Crystal & Space group & Functional & Calculated energy gap [eV] \\
\hline
GaZnAg$_{2}$Y$_{4}$ & R-3m, no. 166 & DFT (LDA) & 0.00 \\
Mo$_{5}$Al & Cmmm, no. 65 & HISS & 0.00 \\